First-principles data

Task: estimate the DD-PBE0 on HSE06 geometries result for an O–Mo defect pair (Oᵢ–Mo(In)) in bixbyite In₂O₃ (charge 0, spin 1/2, on the In site with 6 O at a mean 2.19 Å, about C1 symmetry, nucleus: In with 6 O at 2.13 to 2.31 Å, 3.31 Å from the atom with the most spin).
Answer: CQ(¹¹⁵In) 187 MHz and local spin population from Voronoi analysis 0.009 electrons

Q: What does PBEsol on HSE06 geometries give for a N–In defect pair (N(O)–In(Sn)) in cassiterite (SnO₂) (charge +3, spin 1/2, about C1 symmetry, nucleus: In with 4 O at 1.97 to 2.23 Å and 1 N at 2.29 Å, part of the defect, 2.29 Å from the atom with the most spin)?
A: The CQ(¹¹⁵In) is 293 MHz and the local spin population from Voronoi analysis is 0.023 electrons.

Task: estimate the DD-PBE0 on HSE06 geometries result for a vacancy of O in InGaZnO4 (P2/m) (Ga and Zn ordered in rows, charge +1, spin 1/2, on the O site with 3 In and 1 Zn at a mean 2.12 Å, about Cs symmetry, nucleus: In with 5 O at 2.12 to 2.20 Å, with the most spin) (remark: this charge is never the stable one).
Answer: CQ(¹¹⁵In) 174 MHz and local spin population from Voronoi analysis 0.150 electrons